First-principles data

compound & symmetry & case & theory & remark & result \\
\hline
Na$_{2}$BeGeP$_{2}$ & #156 & - & DFT (PBEsol) & - & formation energy per atom -0.36 eV/atom \\
Sr$_{2}$RuBiO$_{6}$ & #225 & - & MVS & - & net magnetization 0.30 μ_B/atom \\
InB$_{2}$N$_{3}$ & #176 & at p = 1 GPa & optB88-vdW & - & reciprocal of the direction-averaged inverse hole effective mass 1.627 m₀ \\
Mo$_{3}$VSe$_{3}$Te$_{5}$ & #156 & - & rev-vdW-DF2 & - & atomic volume 23.4 Å3/atom \\
SrCaO$_{2}$ & #166 & - & HSE06+BSE & - & n$_{BSE}$(589 nm) 2.030 \\
antimony selenobromide (SbSeBr) & #186 & in the SbSeCl lattice & DSH & - & calculated E$_{g}$ (direct) 1.411 eV \\
Sc$_{2}$HfIn & #123 & - & hybrid DFT (HSE06) & without LO-TO splitting & highest-frequency Γ mode without LO–TO splitting 201 cm-1 \\
Ti$_{2}$Ir & #227 & ε$_{biax}$ = -1.2% in the (111) plane & DFT (r2SCAN) & - & atomic volume 16.3 Å3/atom \\
scandium niobate (ScNbO$_{4}$) & #65 & [100] axis strained uniaxially by +1.6% & DFT (r2SCAN) & - & atomic volume 12.2 Å3/atom \\
CuInSn & #216 & - & PET-OMat-S (machine-learned potential) & - & lowest zone-centre optic mode frequency (negative when imaginary) 112.9 cm-1 \\
Ni$_{2}$AgCu$_{5}$ & #12 & ε = +3% along [001], all other strain components zero & DFT (PBEsol) & - & density of states within about 0.2 eV of the Fermi energy 0.573 states/eV per atom; largest local spin magnetic moment μ$_{spin}$ 0.040 Bohr magnetons; energy relative to the unstrained structure 8.500 meV per atom; σ$_{uniaxial}$ (tensile > 0) 7.412 GPa \\
Ga$_{4}$BP$_{5}$ & #160 & at p = 3 GPa & r²SCAN+D3(BJ) & - & atomic volume 17.8 Å3/atom \\